diffusion of sulfur atoms along the Σ9 coincidence-site-lattice symmetric tilt boundary (114)[1$\bar{1}$0] in fcc rhodium by RPBE (remark: the same calculation in r2SCAN missed its lab check) → energy change on segregation from the lowest-energy site in bulk Rh (negative if energetically favourable) -0.86 eV